Computed values

Within r²SCAN, an O atom (bonded to 2 In and 1 Ga; 2.60 Å from the defect) at interstitial H (charge -1; as a hydroxyl; nearest metals In at 2.6 Å, Zn at 2.7 Å, In at 2.7 Å, Ga at 3.0 Å and Ga at 3.1 Å) in InGaZnO4 in a low-density amorphous state at 4.75 g/cm³ (remark: not checked against measurements; a learned potential made the glass; metals trap two of the electrons, and in HSE06 such forms are almost never as stable as charge +1; without the cell's charged background, about 0.2 eV higher per unit of positive charge; with the core hole its sign may differ) is found to have an O 1s binding energy shift without final-state effects, relative to the O average in the defect-free film of 0.08 eV and an initial-state O 1s core-level binding energy shift relative to the same atom in the defect-free structure of -0.09 eV.